Calculated properties

## ZrGeO4 [P4/nbm]
rigid-ion Morse (force field) results
GH: 94.47 GPa
E_VRH: 253.0 GPa
Voigt-Reuss-Hill Poisson ratio ν_VRH: 0.339
longitudinal wave velocity of the polycrystalline aggregate: 7.989 km/s
polycrystalline transverse sound velocity: 3.944 km/s
θD from elastic constants: 604.2 K

## rutile GeO2, ε_[100] = -0.8%, uniaxial
PBE results
harmonic mean of the directional hole effective masses: 1.371 mₑ
energy relative to the unstrained structure: 0.355 meV/atom
longitudinal stress in uniaxial tension (+) or compression (−): -1.389 GPa

## HfNbC2 [P4/mmm]
PET-MAD-S 1.6 (machine-learned potential) results
average volume per atom: 12 A^3/atom

## AlB5N6 [R32], +1% (0001) biaxial strain
PBE+D3(BJ) results
calculated lowest direct band-gap energy E_dir: 3.717 eV

## TiVO4, 2D form, in-plane strain: -0.8%, biaxial
LDA+U results
maximum site-projected spin moment: 0.965 μ_B

## Al2CO [P-6m2]
PBEsol results
a-axis lattice constant: 3.454 Å
unit-cell edge length c: 4.066 Å
crystal density: 3.241 g/cc
mean NN distance: 1.994 Å
expt.: Al2CO (wurtzite, P63mc): density = 3.09 g/cm³ (X-ray density)

## MoTe4Br, 2D form, in-plane uniaxial ε = +2%, ⊥ shortest lattice translation, other dimensions kept constant
PBEsol results
VBM depth below vacuum: 5.0 eV

## MnFe4Pt2Ni3 [P4mm]
PET-OMat-S (machine-learned potential) results
elastic tensor component C44: 116.0 GPa
Voigt-Reuss-Hill Poisson ratio ν_VRH: 0.293
longitudinal wave velocity of the polycrystalline aggregate: 5.142 km/s
polycrystalline transverse sound velocity: 2.783 km/s
θD from elastic constants: 399.8 K

## NaLaMn2O6 [P4/mmm], ε_[110] = -1.6%, uniaxial
PBEsol results
remark: not the ground state
mean transverse strain ε_trans: 0.440 %

## Ag2Cu2Al [R3m], -0.8% (0001) biaxial strain
PBEsol results
a-axis lattice constant: 2.758 Å
unit-cell edge length c: 32.47 Å
crystal density: 8.614 g/cc
mean NN distance: 2.605 Å
minimum distance from Cu to its nearest neighbors: 2.508 Å
maximum distance from Cu to its first-shell neighbors: 2.758 Å

## Ag2MgHgAs2S6 [P1], -1.5% uniaxial strain along [100]
mBJ results
calculated band gap Eg: 2.1 eV

## Ti2TaCo6Al3 [Pmm2], +0.5% (001) biaxial strain
PBEsol results
a-axis lattice constant: 3.369 Å
lattice parameter b: 3.920 Å
unit-cell edge length c: 11.30 Å
crystal density: 7.910 g/cc
mean NN distance: 2.469 Å
minimum distance from Ta to its nearest neighbors: 2.525 Å

## Pb3Si5C4Ge4 [Pm]
PBE results
density of states within about 0.4 eV of the Fermi energy: 0.315 states/eV per atom

## TaVO5 [Pm]
PBE results
harmonic mean of the directional hole effective masses: 2.172 mₑ

## SrLaMn4O7 [P2_1]
r2SCAN results
maximum site-projected spin moment: 4.340 μ_B

## In2Pb [Fm-3m]
RPBE results
remark: doubtful
density of states within about 0.2 eV of the Fermi energy: 0.272 states/eV per atom

## HgZnTe2 [R3m]
mBJ results
calculated band gap Eg: 0.7 eV

## sinoite (Si2N2O), ε_[100] = +1.2%, uniaxial
GLLB-SC results
harmonic mean of the directional hole effective masses: 1.900 mₑ

## KBaZrNbO6 [F-43m], -0.8% (001) biaxial strain
PBEsol results
average electron effective mass: 0.47 mₑ

## Ru3Ir2Co [P-3m1], ε_[0001] = +1.5%, uniaxial
PBE results
calculated band gap Eg: 0.0 eV

## rutile SnO2 [P4_2/mnm], ε_[100] = -1.5%, uniaxial
rigid-ion Morse (force field) results
lowest optical-branch frequency at the BZ center (negative for an imaginary mode): 169.1 cm⁻¹

## W3MoSe8 [Imm2], +1.6% biaxial strain in the (010) plane
r2SCAN results
calculated lowest direct band-gap energy E_dir: 1.383 eV

## KInF4 [I-4m2]
r2SCAN results
mean clamped-ion dielectric constant: 2.029

## TiSi [Cmmm], +4.5% biaxial (001) strain at constant perpendicular cell length
PET-OMat-S (machine-learned potential) results
lowest optical-branch frequency at the BZ center (negative for an imaginary mode): 110.2 cm⁻¹

## β-NiAl, +2% strain along [110], no Poisson relaxation
PBE results
mean NN distance: 2.506 Å
minimum distance from Ni to its nearest neighbors: 2.506 Å
maximum distance from Ni to its first-shell neighbors: 2.540 Å

## MgB2TiO6 [R-3], +1.6% biaxial (11-20) strain at constant perpendicular cell length
PBE results
energy relative to the unstrained structure: 4.204 meV/atom
mean in-plane stress σ∥ (positive = tensile): 4.834 GPa

## BiTaS4 [P2/m]
PBE+D3(BJ) results
calculated band gap Eg: 0.0 eV

## YNb [Pm-3m]
PBE results
remark: doubtful
Fermi-level density of states: 2.097 states/eV per atom

## ZnSnN2 [R-3m]
LDA results
remark: doubtful
harmonic mean of the directional hole effective masses: 0.620 mₑ

## WNi2Al [Fm-3m]
MACE-MPA-0 (machine-learned potential) results
formation energy: -0.1 eV atom⁻¹

## NbMnC [I-4m2]
PBEsol results
net magnetization: 0.7 Bohr magnetons per atom

## 2H-AlP
PBE+D3(BJ) results
calculated lowest direct band-gap energy E_dir: 2.444 eV
expt.: AlP (zincblende, F-43m): smallest direct gap = 3.62 eV (300 K, excitonic gap, photoluminescence)